Compound, Symmetry, Case, Theory, Remark, Result
hexagonal GdH3, "P63/mmc, no. 194", -1% equibiaxial strain in (0001), mBEEF, -, DOS near E_F (about ±0.2 eV) 0.019 states/eV per atom; largest on-site spin moment 6.847 μ_B; total energy per atom referenced to zero strain 1.706 meV/atom; mean in-plane stress σ_∥ (positive = tensile) -2.387 GPa
cubic NbAlF3, "Pm-3m, no. 221", keeping the NbInF3 lattice, DFT-LDA, -, DOS near E_F (about ±0.2 eV) 1.309 states/eV per atom
Mo2CrMn3, R-3m, -, DFT-LDA, -, DOS near E_F (about ±0.2 eV) 1.459 states/eV per atom
orthorhombic NbCu3Al, "Cmcm, no. 63", "ε_[001] = +1.5%, uniaxial", GGA-PBEsol, -, "DOS near E_F (about ±0.2 eV) 0.449 states/eV per atom; total energy per atom referenced to zero strain 0.883 meV/atom; σ (uniaxial, tension positive) 1.569 GPa"
orthorhombic Cu2NiAl2B2, "Cmmm, no. 65", -, r2SCAN meta-GGA, -, DOS near E_F (about ±0.2 eV) 0.285 states/eV per atom
cubic ordered Sc3Mg0.5Zn0.5O, "Fm-3m, no. 225", +1.6% equibiaxial strain in (110), GGA-PBEsol, -, DOS near E_F (about ±0.2 eV) 0.491 states/eV per atom; total energy per atom referenced to zero strain 5.847 meV/atom; mean in-plane stress σ_∥ (positive = tensile) 3.387 GPa
trigonal TiTaSTe3, "P3m1, no. 156", -, rVV10, -, DOS near E_F (about ±0.2 eV) 0.689 states/eV per atom
Mn2Hg2SeTe3, Cm, on the lattice of Zn2Hg2SeTe3, r2SCAN meta-GGA, -, DOS near E_F (about ±0.2 eV) 0.040 states/eV per atom; spin polarization P close to the Fermi level 57.83 %; largest on-site spin moment 4.388 μ_B
orthorhombic Nb3B4, "Immm, no. 71", [010]–[100] shear strain: +4.5%, GGA-PBEsol, -, DOS near E_F (about ±0.2 eV) 0.288 states/eV per atom; total energy per atom referenced to zero strain 16.96 meV/atom; τ_shear 11.77 GPa
rhombohedral Pb3Ge3Si2, "R3m, no. 160", -, r2SCAN meta-GGA, -, DOS near E_F (about ±0.2 eV) 0.261 states/eV per atom
tetragonal Ir5Pt, "P4/mmm, no. 123", -, r2SCAN+rVV10, -, DOS near E_F (about ±0.2 eV) 0.975 states/eV per atom
cubic W3Au, "Pm-3n, no. 223", "ε_[111] = +0.8%, uniaxial", v2-sregTM, doubtful, DOS near E_F (about ±0.2 eV) 0.630 states/eV per atom
monoclinic Ru3Pt2Ag, "Cm, no. 8", +0.5% equibiaxial strain in (001), GGA-PBEsol, -, DOS near E_F (about ±0.2 eV) 1.153 states/eV per atom; total energy per atom referenced to zero strain 1.143 meV/atom; mean in-plane stress σ_∥ (positive = tensile) 2.557 GPa
tetragonal HfAgGe2, "P4/nmm, no. 129", -, LAK, -, DOS near E_F (about ±0.2 eV) 0.389 states/eV per atom
tetragonal V2Ir3Zn, "P4/mmm, no. 123", at a pressure of 1.5 GPa, r2SCAN meta-GGA, -, DOS near E_F (about ±0.2 eV) 0.851 states/eV per atom
tetragonal Ti2CrIr2CuGa2, "P-4m2, no. 115", -, GGA-PBEsol, -, DOS near E_F (about ±0.2 eV) 0.535 states/eV per atom; spin polarization P close to the Fermi level -43.88 %; largest on-site spin moment 1.233 μ_B
tetragonal ordered HfIn0.8Al0.2, "P4/mmm, no. 123", -, HSE12s+SOC, -, DOS near E_F (about ±0.2 eV) 0.525 states/eV per atom
orthorhombic SrMn3O4, "Cmmm, no. 65", -, GGA-PBEsol, -, DOS near E_F (about ±0.2 eV) 0.409 states/eV per atom; spin polarization P close to the Fermi level -33.26 %; G_H 56.66 GPa; polycrystalline Young's modulus (Hill) 139.0 GPa; largest on-site spin moment 3.035 μ_B; Voigt-Reuss-Hill Poisson ratio ν_VRH 0.227
rhombohedral WAu4, "R-3m, no. 166", -, OFR2, -, DOS near E_F (about ±0.2 eV) 0.505 states/eV per atom
AuCuZn2, Pmmn, "-2.4% biaxial strain in the (001) plane, other dimensions held", DFT-LDA, -, DOS near E_F (about ±0.2 eV) 0.285 states/eV per atom
rhombohedral Nb2CSe2, "R-3m, no. 166", -, rev-vdW-DF2, -, DOS near E_F (about ±0.2 eV) 0.221 states/eV per atom
tetragonal LaZnGa2Al4, "P4/mmm, no. 123", -, HSE06 hybrid DFT, doubtful, DOS near E_F (about ±0.2 eV) 0.260 states/eV per atom
hexagonal MoNi3, "P63/mmc, no. 194", -, GGA-PBEsol, -, DOS near E_F (about ±0.2 eV) 1.036 states/eV per atom; G_H 102.6 GPa; polycrystalline Young's modulus (Hill) 271.4 GPa; ΔE relative to Pmmn 61.36 meV/atom; Voigt-Reuss-Hill Poisson ratio ν_VRH 0.323; v_L (polycrystal) 6.308 km/s
rhombohedral Sc3S2, "R-3m, no. 166", -3% equibiaxial strain in (10-10), DFT-LDA, -, DOS near E_F (about ±0.2 eV) 0.950 states/eV per atom